Simulation summary

## non-crystalline InGaZnO4 formed by cooling at 270 kelvin per picosecond, In atom (bonded to 5 O; 2.71 Å from the defect) at an O vacancy holding two H (charge +2; as one H on metal and a hydroxyl; the missing O was bonded to 2 In, 1 Ga and 1 Zn; nearest metals Ga at 1.7 Å, Zn at 2.2 Å, In at 2.3 Å, In at 2.3 Å and In at 3.7 Å)
DFT-r2SCAN results
remark: such values missed their lab check, which had only other elements; a learned potential made the glass
quadrupole coupling C_Q of ¹¹⁵In: -336 MHz
field-gradient asymmetry η: 0.24